| Formula | Space group | Method | Result |
|---|---|---|---|
| CeCs2O4Zn | I-4 | r2SCAN meta-GGA | ⟨q_Bader⟩(Cs) 0.83 e; ⟨q_Bader⟩(Ce) 2.21 e; ⟨q_Bader⟩(Zn) 1.28 e; ⟨q_Bader⟩(O) -1.29 e |
| Ni2Y | P6/mmm | r2SCAN meta-GGA | ⟨q_Bader⟩(Y) 1.71 e; ⟨q_Bader⟩(Ni) -0.86 e |
| LaPdGe | P-6m2 | r2SCAN meta-GGA | ⟨q_Bader⟩(La) 1.58 e; ⟨q_Bader⟩(Pd) -0.90 e; ⟨q_Bader⟩(Ge) -0.67 e |
| BeRbTe3Y | Cmcm | r²SCAN+rVV10 | ⟨q_Bader⟩(Rb) 0.80 e; ⟨q_Bader⟩(Y) 1.86 e; ⟨q_Bader⟩(Be) 1.52 e; ⟨q_Bader⟩(Te) -1.40 e |